Calculated properties

cubic Ca3GeS in #221 by r²SCAN+SOC → calculated band gap Eg 0.25 eV